Computed values

a (001)-oriented KMnS2 surface (C2/c, monoclinic) (thickness t = 9.7 Å) was studied in revPBE (remark: doubtful: it includes the strain energy of another functional's geometry), where its surface energy per unit area equals 0.44 J/m2. Within DFT-PBEsol, a (100)-oriented lanthanum ditelluride surface (Pma2, orthorhombic) (thickness t = 15.8 Å) is found to have a surface energy per unit area of 0.68 J/m2. a (110)-oriented Ba2S3 surface (I41md, tetragonal) (thickness t = 8.6 Å) was studied in r2SCAN+D3(BJ) (remark: doubtful: it includes the strain energy of another functional's geometry), where its surface energy per unit area equals 0.56 J/m2. Within MACE-MPA-0 (machine-learned potential), a (111)-oriented cesium hexaiodostannate double perovskite surface (thickness t = 13.3 Å) is found to have a surface energy per unit area of 0.04 J/m2. a (11-20)-oriented CoAl3 surface (R-3m, rhombohedral) (thickness t = 8.4 Å) was studied in DFT-PBEsol, where its surface energy per unit area equals 1.60 J/m2. Within DFT-r2SCAN, a (100)-oriented RuNiSi2 surface (Pmn21, orthorhombic) (thickness t = 9.0 Å) is found to have a surface energy per unit area of 2.17 J/m2. Within DFT-PBEsol, a (101)-oriented LaRu2P2 surface (I4/mmm, tetragonal) (thickness t = 3.8 Å) is found to have a surface energy per unit area of 1.82 J/m2. Within DFT-PBE, a (11-20)-oriented Ni2SbTe2 surface (P63/mmc, hexagonal) (thickness t = 3.9 Å) is found to have a surface energy per unit area of 0.49 J/m2. Within WC, a (11-20)-oriented ZnAl surface (R-3m, rhombohedral) (thickness t = 8.6 Å) (remark: doubtful: it includes the strain energy of another functional's geometry) is found to have a surface energy per unit area of 1.12 J/m2. Within DFT-r2SCAN, a (010)-oriented ordered Ta0.5Nb0.5P surface (Pmm2, orthorhombic) (thickness t = 11.6 Å) is found to have a surface energy per unit area of 2.82 J/m2. Within DFT-PBE, a (11-20)-oriented GaBSb2 surface (R3m, rhombohedral) (thickness t = 4.1 Å) is found to have a surface energy per unit area of 0.34 J/m2. Within Stillinger-Weber (force field), a (100)-oriented ordered Cd0.2Hg0.8Se surface (I-4m2, tetragonal) (thickness t = 8.9 Å) is found to have a surface energy per unit area of 0.58 J/m2. a (010)-oriented calcium orthostannate surface (Pbam, orthorhombic) (thickness t = 14.5 Å) was studied in DFT-PBEsol, where its surface energy per unit area equals 1.31 J/m2. Within DFT-PBEsol, a (11-20)-oriented ordered CdS0.5Te0.5 surface (R3m, rhombohedral) (thickness t = 4.4 Å) (remark: doubtful: it includes the strain energy of another functional's geometry) is found to have a surface energy per unit area of 0.23 J/m2. Within WC, a (100)-oriented monoclinic GaAlO3 surface (C2/m, monoclinic) (thickness t = 11.8 Å) (remark: doubtful: it includes the strain energy of another functional's geometry) is found to have a surface energy per unit area of 0.54 J/m2. The (001) surface of Sc2GaN3 (I4/mmm) (19.7 Å film) was studied in DFT-PBEsol, where its surface energy per unit area equals 1.07 J/m2.